regular Al-O bond near the a-Al$_2$O$_3$/a-In$_3$GaZn$_2$O$_8$ interface, 0.1 Å into the amorphous In3GaZn2O8 from interface 1, total charge 0, reaction: Al-O + H2 → Al-H + H-O | r2SCAN+rVV10 + transition-state theory with a kT/h prefactor (remark: one path at one site in one model; not checked against measurements) | log10 of the ZPE-corrected forward rate constant in s⁻¹ at 125 °C: -16.3 | log10 of the ZPE-corrected forward rate constant in s⁻¹ at 400 °C: -4.1 | log10 of the reverse-reaction rate per second with zero-point vibrational energy correction, 125 °C: 0.6 | log10 of the reverse-reaction rate per second with zero-point vibrational energy correction, 400 °C: 5.9
near-interface Si dangling bond with three C neighbours in SiO$_2$ on the polar 4H-SiC surfaces, 0.8 Å into the 4H-SiC from interface 1, the Si face, (0001), of 4H-SiC against SiO2, total charge 0, reaction: Si• + HCl → Si-Cl + H | r2SCAN+rVV10 + transition-state theory with a kT/h prefactor (remark: one path at one site in one model; the released atom ends up bonded, not free; the reactants have a lower arrangement; not checked against measurements) | log10 of the ZPE-corrected forward rate constant in s⁻¹ at 125 °C: -2.1 | log10 of the ZPE-corrected forward rate constant in s⁻¹ at 400 °C: 4.2
V_O defect in the interface region of a-Al$_2$O$_3$ on a-InGaZnO$_4$, 1.6 Å into the amorphous InGaZnO4 from interface 2, total charge +2, reaction: H in the O vacancy + H on a nearby anion → the vacancy + H2 | HISS + transition-state theory with a kT/h prefactor (remark: one path at one site in one model; the reactants have a lower arrangement; not checked against measurements) | log10 of the ZPE-corrected forward rate constant in s⁻¹ at 125 °C: -3.8 | log10 of the ZPE-corrected forward rate constant in s⁻¹ at 400 °C: 3.2
N vacancy near the interface of Si$_3$N$_4$ deposited on the polar faces of GaN, 1.8 Å into the amorphous Si3N4 from interface 2, the N face, (000-1), of GaN against Si3N4, total charge +2, reaction: H in the N vacancy → the vacancy + H on a nearby anion | HSE06 + transition-state theory with a kT/h prefactor (remark: one path at one site in one model; not checked against measurements) | log10 of the ZPE-corrected forward rate constant in s⁻¹ at 125 °C: -25.5 | log10 of the ZPE-corrected forward rate constant in s⁻¹ at 400 °C: -9.6 | log10 of the reverse-reaction rate per second with zero-point vibrational energy correction, 125 °C: -2.1 | log10 of the reverse-reaction rate per second with zero-point vibrational energy correction, 400 °C: 4.3
an O vacancy near the interface of amorphous HfO2 on amorphous In3GaZn2O8, 1.4 Å into the amorphous HfO2 from interface 2, total charge +2, reaction: H in the O vacancy + H on a nearby anion → the vacancy + H2 | HSE06 + transition-state theory with a kT/h prefactor (remark: one path at one site in one model; the H2 is bound to the site; an end point may not be fully relaxed; may include a change elsewhere in the stack; the path dips below its start; not checked against measurements) | log10 of the ZPE-corrected forward rate constant in s⁻¹ at 125 °C: -3.5 | log10 of the ZPE-corrected forward rate constant in s⁻¹ at 400 °C: 3.4
host-network oxygen near the interface of a-InGaZnO$_4$ covered by a-SiO$_2$, 0.1 Å into the amorphous SiO2 from interface 2, total charge +1, reaction: O-H → H on another O, sought towards the channel's middle | HISS + transition-state theory with a kT/h prefactor (remark: one path at one site in one model; not checked against measurements) | log10 of the ZPE-corrected forward rate constant in s⁻¹ at 125 °C: 3.2 | log10 of the ZPE-corrected forward rate constant in s⁻¹ at 400 °C: 7.4 | log10 of the reverse-reaction rate per second with zero-point vibrational energy correction, 125 °C: -2.1 | log10 of the reverse-reaction rate per second with zero-point vibrational energy correction, 400 °C: 4.3
an O vacancy near the interface of nitrided SiO2 on Si(001), 1.1 Å into the Si from interface 1, total charge 0, reaction: Si-Si + H2 → Si-H + H-Si | HISS + transition-state theory with a kT/h prefactor (remark: one path at one site in one model; not checked against measurements) | log10 of the ZPE-corrected forward rate constant in s⁻¹ at 125 °C: -11.6 | log10 of the ZPE-corrected forward rate constant in s⁻¹ at 400 °C: -1.3 | log10 of the reverse-reaction rate per second with zero-point vibrational energy correction, 125 °C: -10.7 | log10 of the reverse-reaction rate per second with zero-point vibrational energy correction, 400 °C: -0.8
Si-centred dangling bond with mixed Si₂Ge back-bonding in HfO$_2$/SiO$_2$/Si$_{0.75}$Ge$_{0.25}$(001) strained to Si, 0.4 Å into the Si0.75Ge0.25 from interface 1, the upper (001) face of Si0.75Ge0.25 against SiO2, total charge 0, reaction: Si-H → H in one of that atom's back bonds | RPBE + transition-state theory with a kT/h prefactor (remark: one path at one site in one model; the same calculation in HSE06 missed its lab check) | log10 of the ZPE-corrected forward rate constant in s⁻¹ at 125 °C: -5.9 | log10 of the ZPE-corrected forward rate constant in s⁻¹ at 400 °C: 2.0 | log10 of the reverse-reaction rate per second with zero-point vibrational energy correction, 125 °C: 9.5 | log10 of the reverse-reaction rate per second with zero-point vibrational energy correction, 400 °C: 11.1
a regular O atom near the interface of amorphous Al2O3 on ZnO(11-20), 0.8 Å into the amorphous Al2O3 from interface 2, total charge +1, reaction: O-H → H on another O, sought towards the channel's middle | HISS + transition-state theory with a kT/h prefactor (remark: one path at one site in one model; not checked against measurements) | log10 of the ZPE-corrected forward rate constant in s⁻¹ at 125 °C: -2.6 | log10 of the ZPE-corrected forward rate constant in s⁻¹ at 400 °C: 4.0
regular Hf-O bond near the a-HfO$_2$/a-In$_2$O$_3$ interface, 1.5 Å into the amorphous HfO2 from interface 2, total charge 0, reaction: Hf-O + H2O → Hf-OH + H-O | RPBE + transition-state theory with a kT/h prefactor (remark: one path at one site in one model; the bonds that change differ from those named; not checked against measurements) | log10 of the ZPE-corrected forward rate constant in s⁻¹ at 125 °C: 5.9 | log10 of the ZPE-corrected forward rate constant in s⁻¹ at 400 °C: 9.0 | log10 of the reverse-reaction rate per second with zero-point vibrational energy correction, 125 °C: 7.8 | log10 of the reverse-reaction rate per second with zero-point vibrational energy correction, 400 °C: 10.1
trivalent Si center back-bonded to two N atoms and one O atom near the Si(001)/Si$_4$O$_5$N$_2$ interface, 1.9 Å into the amorphous Si4O5N2 from interface 1, total charge 0, reaction: Si-H + HCl → Si-Cl + H2 | HISS + transition-state theory with a kT/h prefactor (remark: one path at one site in one model; not checked against measurements) | log10 of the ZPE-corrected forward rate constant in s⁻¹ at 125 °C: -12.1 | log10 of the ZPE-corrected forward rate constant in s⁻¹ at 400 °C: -1.7 | log10 of the reverse-reaction rate per second with zero-point vibrational energy correction, 125 °C: -16.7 | log10 of the reverse-reaction rate per second with zero-point vibrational energy correction, 400 °C: -4.4
regular Zn-O bond near the a-Al$_2$O$_3$/a-InGaZn$_4$O$_7$ interface, 0.2 Å into the amorphous Al2O3 from interface 1, total charge 0, reaction: Zn-O + H2 → Zn-H + H-O | RPBE + transition-state theory with a kT/h prefactor (remark: one path at one site in one model; not checked against measurements) | log10 of the ZPE-corrected forward rate constant in s⁻¹ at 125 °C: -6.5 | log10 of the ZPE-corrected forward rate constant in s⁻¹ at 400 °C: 1.7 | log10 of the reverse-reaction rate per second with zero-point vibrational energy correction, 125 °C: 9.9 | log10 of the reverse-reaction rate per second with zero-point vibrational energy correction, 400 °C: 11.4
Si dangling bond (three Si back-bonds) near the interface of SiO$_2$ on Si$_{0.75}$Ge$_{0.25}$(001) coherently strained to Si, 0.8 Å into the Si0.75Ge0.25 from interface 2, total charge 0, reaction: Si-H + H2O → Si-OH + H2 | HISS + transition-state theory with a kT/h prefactor (remark: one path at one site in one model; not checked against measurements) | log10 of the ZPE-corrected forward rate constant in s⁻¹ at 125 °C: -3.6 | log10 of the ZPE-corrected forward rate constant in s⁻¹ at 400 °C: 3.4 | log10 of the reverse-reaction rate per second with zero-point vibrational energy correction, 125 °C: -6.5 | log10 of the reverse-reaction rate per second with zero-point vibrational energy correction, 400 °C: 1.6
regular Ga-O bond near the a-HfO$_2$/a-InGa$_3$Zn$_2$O$_8$ interface, 2.2 Å into the amorphous InGa3Zn2O8 from interface 1, total charge 0, reaction: Ga-O + H2O → Ga-OH + H-O | r2SCAN+rVV10 + transition-state theory with a kT/h prefactor (remark: one path at one site in one model; may include a change elsewhere in the stack; not checked against measurements) | log10 of the ZPE-corrected forward rate constant in s⁻¹ at 125 °C: 6.0 | log10 of the ZPE-corrected forward rate constant in s⁻¹ at 400 °C: 9.1 | log10 of the reverse-reaction rate per second with zero-point vibrational energy correction, 125 °C: 6.3 | log10 of the reverse-reaction rate per second with zero-point vibrational energy correction, 400 °C: 9.2
Ge dangling bond back-bonded to two Ge and one O near the HfO$_2$/Ge(001) interface, 0.4 Å into the Ge from interface 2, the lower (001) face of Ge against HfO2, total charge +1, reaction: Ge-H + H on an anion → bare Ge + H2 | r2SCAN + transition-state theory with a kT/h prefactor (remark: one path at one site in one model; not checked against measurements) | log10 of the ZPE-corrected forward rate constant in s⁻¹ at 125 °C: -24.4 | log10 of the ZPE-corrected forward rate constant in s⁻¹ at 400 °C: -9.0
normal Si-Si linkage near the interface of Si-lattice-matched strained Si$_{0.5}$Ge$_{0.5}$(001) with SiO$_2$, 1.6 Å into the Si0.5Ge0.5 from interface 1, total charge 0, reaction: among the atoms of Si-Si + H2O, a step that breaks Si-Si and O-H and forms Si-O, Si-H and Si-O | RPBE + transition-state theory with a kT/h prefactor (remark: one path at one site in one model; a more direct path may be much lower; not checked against measurements) | log10 of the ZPE-corrected forward rate constant in s⁻¹ at 125 °C: -14.3 | log10 of the ZPE-corrected forward rate constant in s⁻¹ at 400 °C: -3.0 | log10 of the reverse-reaction rate per second with zero-point vibrational energy correction, 125 °C: -10.1 | log10 of the reverse-reaction rate per second with zero-point vibrational energy correction, 400 °C: -0.5
O vacancy near the interface of monoclinic-phase HfO$_2$(001) on an amorphous SiO$_2$ layer, 6.0 Å into the amorphous SiO2 from interface 1, total charge 0, reaction: Si-Si + H2O → Si-OH + H-Si | r2SCAN + transition-state theory with a kT/h prefactor (remark: one path at one site in one model; may include a change elsewhere in the stack; not checked against measurements) | log10 of the ZPE-corrected forward rate constant in s⁻¹ at 125 °C: -8.1 | log10 of the ZPE-corrected forward rate constant in s⁻¹ at 400 °C: 0.7 | log10 of the reverse-reaction rate per second with zero-point vibrational energy correction, 125 °C: -17.4 | log10 of the reverse-reaction rate per second with zero-point vibrational energy correction, 400 °C: -4.8
a regular Si-Ge bond near the interface of SiO2 on Ge(001), 0.2 Å into the amorphous SiO2 from interface 2, total charge 0, reaction: Si-Ge + H2 → Si-H + H-Ge | r2SCAN+rVV10 + transition-state theory with a kT/h prefactor (remark: one path at one site in one model; the reactants have a lower arrangement; not checked against measurements) | log10 of the ZPE-corrected forward rate constant in s⁻¹ at 125 °C: -13.2 | log10 of the ZPE-corrected forward rate constant in s⁻¹ at 400 °C: -2.3
N3≡Si• dangling bond near the Si$_3$N$_4$/Al$_{0.25}$Ga$_{0.75}$N polar-face interfaces, 5.1 Å into the amorphous Si3N4 from interface 2, the N face, (000-1), of Al0.25Ga0.75N against Si3N4, total charge +1, reaction: Si-H + H on an anion → bare Si + H2 | HISS + transition-state theory with a kT/h prefactor (remark: one path at one site in one model; the H2 is bound to the site; the reactants have a lower arrangement; not checked against measurements) | log10 of the ZPE-corrected forward rate constant in s⁻¹ at 125 °C: -11.0 | log10 of the ZPE-corrected forward rate constant in s⁻¹ at 400 °C: -1.0
an N dangling bond (backed by two Si) near the interface of Si3N4 on Si(001), 0.5 Å into the amorphous Si3N4 from interface 2, total charge 0, reaction: N• + H2 → N-H + H | r2SCAN + transition-state theory with a kT/h prefactor (remark: one path at one site in one model; the released atom ends up bonded, not free; a carrier stays in the bands, so the reacting atoms have another charge; not checked against measurements) | log10 of the ZPE-corrected forward rate constant in s⁻¹ at 125 °C: 10.7 | log10 of the ZPE-corrected forward rate constant in s⁻¹ at 400 °C: 11.9 | log10 of the reverse-reaction rate per second with zero-point vibrational energy correction, 125 °C: -5.8 | log10 of the reverse-reaction rate per second with zero-point vibrational energy correction, 400 °C: 2.1
regular Zn-O bond near the a-HfO$_2$/a-InGaZn$_4$O$_7$ interface, 1.9 Å into the amorphous InGaZn4O7 from interface 2, total charge 0, reaction: among the atoms of Zn-O + HF, a step that breaks Zn-O, Zn-F, O-Hf, Hf-O and O-H and forms Zn-F, O-Hf, O-H and Hf-O | HSE06 + transition-state theory with a kT/h prefactor (remark: one path at one site in one model; a more direct path may be much lower; may include a change elsewhere in the stack; not checked against measurements) | log10 of the ZPE-corrected forward rate constant in s⁻¹ at 125 °C: -2.2 | log10 of the ZPE-corrected forward rate constant in s⁻¹ at 400 °C: 4.2 | log10 of the reverse-reaction rate per second with zero-point vibrational energy correction, 125 °C: 2.7 | log10 of the reverse-reaction rate per second with zero-point vibrational energy correction, 400 °C: 7.1
Si dangling bond back-bonded to two Si and one O near the Al$_2$O$_3$/Si(001) interface, 0.6 Å into the Si from interface 2, the lower (001) face of Si against Al2O3, total charge 0, reaction: Si• + H2O → Si-OH + H | r2SCAN + transition-state theory with a kT/h prefactor (remark: one path at one site in one model; a route with other bond changes is lower; the released atom ends up bonded, not free; not checked against measurements) | log10 of the ZPE-corrected forward rate constant in s⁻¹ at 125 °C: -4.4 | log10 of the ZPE-corrected forward rate constant in s⁻¹ at 400 °C: 2.9
Ge dangling bond back-bonded to two Ge and one O near the GeO$_2$/Ge(001) interface, 0.9 Å into the Ge from interface 1, total charge +1, reaction: Ge-H + H on an anion → bare Ge + H2 | r2SCAN + transition-state theory with a kT/h prefactor (remark: one path at one site in one model; the reactants have a lower arrangement; not checked against measurements) | log10 of the ZPE-corrected forward rate constant in s⁻¹ at 125 °C: 4.1 | log10 of the ZPE-corrected forward rate constant in s⁻¹ at 400 °C: 8.0
O vacancy near the interface of amorphous Al$_2$O$_3$ on cubic bixbyite In$_2$O$_3$(001), 7.3 Å into the bixbyite In2O3 from interface 1, total charge +1, reaction: H in the O vacancy → the vacancy + H on a nearby anion | r2SCAN + transition-state theory with a kT/h prefactor (remark: one path at one site in one model; not checked against measurements) | log10 of the ZPE-corrected forward rate constant in s⁻¹ at 125 °C: -7.3 | log10 of the ZPE-corrected forward rate constant in s⁻¹ at 400 °C: 1.2 | log10 of the reverse-reaction rate per second with zero-point vibrational energy correction, 125 °C: 6.5 | log10 of the reverse-reaction rate per second with zero-point vibrational energy correction, 400 °C: 9.3
a Si dangling bond (backed by two Si and one O) near the interface of HfO2/SiO2 on Si(001), 0.5 Å into the Si from interface 4, the lower (001) face of Si against SiO2, total charge 0, reaction: Si-H + NH3 → Si-NH2 + H2 | r2SCAN+rVV10 + transition-state theory with a kT/h prefactor (remark: one path at one site in one model; not checked against measurements) | log10 of the ZPE-corrected forward rate constant in s⁻¹ at 125 °C: -19.0 | log10 of the ZPE-corrected forward rate constant in s⁻¹ at 400 °C: -5.8
N vacancy near the interface of SiO$_2$ deposited on the polar faces of GaN, 1.3 Å into the GaN from interface 1, the Ga face, (0001), of GaN against SiO2, total charge +2, reaction: H in the N vacancy → the vacancy + H on a nearby anion | HSE06 + transition-state theory with a kT/h prefactor (remark: one path at one site in one model; not checked against measurements) | log10 of the ZPE-corrected forward rate constant in s⁻¹ at 125 °C: -3.4 | log10 of the ZPE-corrected forward rate constant in s⁻¹ at 400 °C: 3.5 | log10 of the reverse-reaction rate per second with zero-point vibrational energy correction, 125 °C: -8.0 | log10 of the reverse-reaction rate per second with zero-point vibrational energy correction, 400 °C: 0.8
V_O defect in the interface region of a-HfO$_2$ on a-InGaZnO$_4$, 6.7 Å into the amorphous InGaZnO4 from interface 2, total charge 0, reaction: the O vacancy + H2 → 2 H on its cations | r2SCAN+rVV10 + transition-state theory with a kT/h prefactor (remark: one path at one site in one model; may include a change elsewhere in the stack; the reactants have a lower arrangement; not checked against measurements) | log10 of the ZPE-corrected forward rate constant in s⁻¹ at 125 °C: 4.3 | log10 of the ZPE-corrected forward rate constant in s⁻¹ at 400 °C: 8.1
N dangling bond bonded to three Ga, close to the interface of SiO2 on polar Al0.25Ga0.75N faces, 0.9 Å into the Al0.25Ga0.75N from interface 2, the N face, (000-1), of Al0.25Ga0.75N against SiO2, total charge +1, reaction: N-H + H on an anion → bare N + H2 | HSE06 + transition-state theory with a kT/h prefactor (remark: one path at one site in one model; a lower spin state wasn't relaxed; not checked against measurements) | log10 of the ZPE-corrected forward rate constant in s⁻¹ at 125 °C: -61.6 | log10 of the ZPE-corrected forward rate constant in s⁻¹ at 400 °C: -30.9
a Si dangling bond (backed by one Ge, one O and one Si) near the interface of HfO2/SiO2 on Si0.5Ge0.5(001) strained to Si, 0.7 Å into the Si0.5Ge0.5 from interface 1, the upper (001) face of Si0.5Ge0.5 against SiO2, total charge 0, reaction: Si• + HF → Si-F + H | HSE06 + transition-state theory with a kT/h prefactor (remark: one path at one site in one model; the released atom ends up bonded, not free; an end point may not be fully relaxed; not checked against measurements) | log10 of the ZPE-corrected forward rate constant in s⁻¹ at 125 °C: 1.3 | log10 of the ZPE-corrected forward rate constant in s⁻¹ at 400 °C: 6.3 | log10 of the reverse-reaction rate per second with zero-point vibrational energy correction, 125 °C: -8.1 | log10 of the reverse-reaction rate per second with zero-point vibrational energy correction, 400 °C: 0.7
Ga dangling bond with two As and one O back-bond near the Al$_2$O$_3$/Ga-terminated GaAs(001) interface, 0.5 Å into the GaAs from interface 2, the lower cation-terminated (001) face of GaAs against Al2O3, total charge 0, reaction: Ga-H → bare Ga + H on a nearby anion | RPBE + transition-state theory with a kT/h prefactor (remark: one path at one site in one model; not checked against measurements) | log10 of the ZPE-corrected forward rate constant in s⁻¹ at 125 °C: -3.6 | log10 of the ZPE-corrected forward rate constant in s⁻¹ at 400 °C: 3.4
O vacancy in the interfacial region of orthorhombic Hf$_{0.5}$Zr$_{0.5}$O$_2$(100) on amorphous SiO$_2$, 5.0 Å into the amorphous SiO2 from interface 1, total charge +1, reaction: Si-H-Si → Si-Si + H on a nearby anion | r2SCAN + transition-state theory with a kT/h prefactor (remark: one path at one site in one model; not checked against measurements) | log10 of the ZPE-corrected forward rate constant in s⁻¹ at 125 °C: -5.7 | log10 of the ZPE-corrected forward rate constant in s⁻¹ at 400 °C: 2.1
regular O atom near the interface of amorphous Al2O3 on β-Ga2O3(-201), 1.4 Å into the amorphous Al2O3 from interface 1, total charge +1, reaction: O-H → H on another O, sought towards the channel's middle | HSE06 + transition-state theory with a kT/h prefactor (remark: one path at one site in one model; not checked against measurements) | log10 of the ZPE-corrected forward rate constant in s⁻¹ at 125 °C: 10.7 | log10 of the ZPE-corrected forward rate constant in s⁻¹ at 400 °C: 11.8 | log10 of the reverse-reaction rate per second with zero-point vibrational energy correction, 125 °C: 7.7 | log10 of the reverse-reaction rate per second with zero-point vibrational energy correction, 400 °C: 10.1